First-principles data

We ran HSE on the Ru_Ti defect in rutile (TiO₂) (charge +2, spin 1, about C2 symmetry, nucleus: Ru with 6 O at 1.80 to 2.07 Å, part of the defect and with the most spin) (remark: not checked against measurements) and found that its ¹⁰¹Ru nuclear quadrupole coupling constant e²qQ/h is 136 MHz and its EFG asymmetry parameter η is 0.61.